Compound  Space group  System  Method  IP [eV]
Tl₂HgSe₂(010) surface  Pbam  5.7 Å thick  r2SCAN+rVV10  5.0